{"formula": "interstitial C solute at the [001] Σ5 (210) symmetric tilt grain boundary in C1 NiSi2", "case": "solute coverage of one atom per 1.30 nm²", "xc": "GGA-PBEsol", "remark": "not checked against measurements", "segregation energy at the most stable site, relative to an interstitial site in bulk NiSi2 (negative = favourable) [eV]": -2.58}